Computed values

substitutional H at the O site in an amorphous HfO2 stack between TiN(001) electrodes (mixed Hf/Ti site (2 Hf, 1 Ti), 1.8 Å from the electrode's outermost plane at interface 1, 8.6×10¹³ cm⁻²) was studied in DFT-r2SCAN (remark: one site in one model; only its sign was checked against measurements), where its electron Schottky barrier shift (positive if the effective work function rises) equals -0.09 eV.